First-principles data

HSE06 ΔSCF on r²SCAN geometries run on amorphous oxide of In and Zn in the atomic ratio 5:1, In atom (with a share of the trapped electrons; neighbours O at 2.16, 2.18, 2.26, 2.33 and 2.62 Å; nearest metal In at 2.76 Å; 2.53 Å from the defect) at interstitial H (charge -1; as a hydroxyl; nearest metals In at 2.5 Å, In at 2.6 Å, In at 2.6 Å, In at 2.7 Å and In at 3.0 Å) (remark: not checked against measurements; a learned potential made the glass; it may ionize in a larger cell; metals trap two of the electrons, and in HSE06 such forms are almost never as stable as charge +1; includes a lasting rearrangement of the glass; without the cell's charged background, about 0.2 eV higher per unit of positive charge) finished: XPS chemical shift ΔEb of the In 3d level relative to its mean in the defect-free film = -0.45 eV
r²SCAN ΔSCF run on a-InGaZnO4 (cooling rate 3 K/ps), In atom (neighbours O at 2.07, 2.13, 2.19, 2.22, 2.25 and 2.36 Å; nearest metal Ga at 3.17 Å; 2.63 Å from the defect) at interstitial H (charge +1; as a hydroxyl; nearest metals Zn at 2.4 Å, In at 2.6 Å, In at 2.7 Å, In at 2.8 Å and In at 2.8 Å) (remark: not checked against measurements; a learned potential made the glass; without the cell's charged background, about 0.2 eV higher per unit of positive charge) finished: XPS chemical shift ΔEb of the In 3d level relative to its mean in the defect-free film = -0.05 eV
PBEsol ΔSCF on HSE06 geometries run on amorphous SiO2 on amorphous InGaZnO4, In atom (bonded to 6 O at 2.01 to 2.45 Å; 0.7 Å into the amorphous SiO2 from the interface) in a stack (remark: atoms' shifts narrowly missed their lab check; one small model of the interface; includes this model's interface dipole) finished: In 3d binding energy shift relative to the average inside the amorphous InGaZnO4 = 0.94 eV, initial-state component of the indium 3d chemical shift from the mean peak position inside the amorphous InGaZnO4 = 0.71 eV, final-state (relaxation) component of the In 3d chemical shift referenced to the mean peak position inside the amorphous InGaZnO4 = 0.23 eV
HSE06 ΔSCF on r²SCAN geometries run on amorphous In2O3 (a-In2O3), In atom (with a share of the trapped electrons; neighbours O at 2.18, 2.20, 2.25 and 2.29 Å; nearest metal In at 2.93 Å; 4.2 Å from the defect) at interstitial H (charge -1; as a hydroxyl; nearest metals In at 2.6 Å, In at 2.7 Å, In at 3.0 Å, In at 3.2 Å and In at 3.2 Å) (remark: not checked against measurements; a learned potential made the glass; it may ionize in a larger cell; metals trap two of the electrons, and in HSE06 such forms are almost never as stable as charge +1; includes a lasting rearrangement of the glass; without the cell's charged background, about 0.2 eV higher per unit of positive charge) finished: XPS chemical shift ΔEb of the In 3d level relative to its mean in the defect-free film = -0.30 eV